* InGaZnO4 (P2/m), vacancy of Ga, with its cations ordered, net spin 1 μB at charge -2 and 0 μB at charge -3: DD-r2SCAN + one-dimensional multiphonon theory with HSE06 coupling (remark: one charge is never the lowest (negative U); the same atoms are lower as another defect; the carrier changes its orbital on the way; from an extrapolated curve; other routes probably dominate; such values missed their lab check badly, and real capture can be far faster) direct non-radiative multiphonon capture cross-section for holes at room temperature, defect initially in charge state -3 3.1e-18 cm²
* polar orthorhombic (Pca21) Hf0.5Zr0.5O2 with Cr on 6.25% of the cation sites and compensating vacancies on 1.56% of the O sites, stress-free, one quasi-random Hf15Zr15Cr2O63 cell, single domain, axis 1 the long one and 3 along the polarization as counted from fluorite: PBEsol (remark: not checked against measurements) stress-form piezoelectric constant (e33) -1.50 C m⁻², stress-form piezoelectric constant (e31) -1.24 C m⁻², stress-form piezoelectric constant (e32) -1.33 C m⁻², stress-form piezoelectric constant (e15) -0.19 C m⁻², stress-form piezoelectric constant (e24) 0.64 C m⁻²
* Nb$_2$Se (C2/m), relaxed using the r2SCAN functional, b the shortest axis and a the longest: PBEsol + Boltzmann transport with a constant mean free path (remark: the same calculation in r2SCAN missed its lab check) orientation-averaged normal Hall coefficient at 295 K (low field, negative for n-type conduction) -6.11 ×10⁻¹⁰ m³/C
* tin-doped Hf$_{0.5}$Zr$_{0.5}$O$_2$, orthorhombic, space group Pbcn (No. 60), 18.8% cation-site doping, 0 GPa, Hf$_{13}$Zr$_{13}$Sn$_6$O$_{64}$ quasirandom supercell, single configuration: PBEsol (remark: not checked against measurements) energy difference from the polar Pca2_1 phase, E − E(Pca2_1) 18.5 meV per formula unit
* polar o-phase (Pca21) Hf$_{0.5}$Zr$_{0.5}$O$_2$ (001) film with 6 layers of metal ions and vacuum on both sides, polar along c, alternating Hf/Zr cation planes, 26 Å² surface cell with 1 HF added per face, faces named after the polarization direction as cut: r2SCAN+rVV10 (remark: not checked against measurements; the film left that phase as it relaxed, and what it became depends on the search) effective coordination number (ECoN) of cation layer 1 from the positive polar face 5.9, effective coordination number (ECoN) of cation layer 2 from the positive polar face 6.7, effective coordination number (ECoN) of cation layer 3 from the positive polar face 6.8, effective coordination number (ECoN) of cation layer 4 from the positive polar face 6.8, effective coordination number (ECoN) of cation layer 5 from the positive polar face 6.7, effective coordination number (ECoN) of cation layer 6 from the positive polar face 5.9
* gas-phase EI fragmentation pathway ZrI$_4$ + e⁻ → ZrI$_3$ + I⁺ + 2e⁻: CCSD(T)//ωB97X-D3(BJ) (remark: not checked against measurements; includes a large, rough spin-orbit shift) thermodynamic threshold energy at 0 K 13.62 eV
* Ru (P6$_3$/mmc), I1-type BSF on (0001), ε$_{zz}$ = −3% (z ∥ plane normal), enthalpy at the corresponding fixed σ$_{zz}$: r²SCAN (remark: rough) normal displacement across the fault (positive for expansion) 0.03 Å
* Ge transport along the Σ9 (221) symmetric [1$\bar{1}$0]-tilt grain boundary in face-centered cubic Cu: r²SCAN (remark: this method missed its lab check) E$_{segr}$ vs the solute in its ground-state site in bulk Cu (<0 = bound) -0.24 eV
* Ir(111) with adsorbed SiCl$_3$CH$_3$: rev-vdW-DF2 (remark: this method missed its lab check on binding energies) free energy of adsorption with harmonic vibrational contributions at 200 °C and 10 Pa 0.68 eV, free energy of adsorption with harmonic vibrational contributions at 300 °C and 10 Pa 0.92 eV, free energy of adsorption with harmonic vibrational contributions at 400 °C and 10 Pa 1.15 eV
* substitutional chlorine impurity (Cl_O) in amorphous In-Ga-Zn-O of composition In:Ga:Zn = 3:2:1, O site originally coordinated by Ga (1.84 Å) and two In (2.08, 2.11 Å), E$_F$ at the CBM, referenced to ½Cl$_2$ and ½O$_2$: HSE06 (relaxed in HSE06) (remark: a learned potential made the glass; not checked against measurements; one site in one model; the ion has left its site, so it's more like an interstitial near a neutral vacancy) formation energy of the defect in the -1 charge state 4.04 eV
* rutile TiO2 (P42/mnm), Ag on Ti's site, net spin 0 μB at charge -1 and 1 μB at charge -2, in a metastable form at charge -2: r²SCAN (remark: the spin is unsure; depends on the cell's size; this method missed its lab check) (-/2-) thermodynamic transition level above the valence band edge 0.68 eV, (-/2-) thermodynamic transition level below the conduction band edge 1.54 eV
* the reaction SiH3N(C(CH3)(NCH3))(CH3)* → SiH2N(C(CH3)(NCH3))(CH3)* + H* on Co/Si-terminated CoSi(100): harmonic transition-state theory on rev-vdW-DF2 (remark: this method missed its lab check on barriers; it probably has a faster way to split) base-10 logarithm of the forward reaction rate constant in s⁻¹ at 200 °C 13.0, base-10 logarithm of the forward reaction rate constant in s⁻¹ at 300 °C 13.1, base-10 logarithm of the forward reaction rate constant in s⁻¹ at 400 °C 13.1, log10 of the site-normalized backward rate constant in s⁻¹ at unit coverages, 300 °C 11.3, log10 of the reaction probability per incident gas molecule at 300 °C 0.0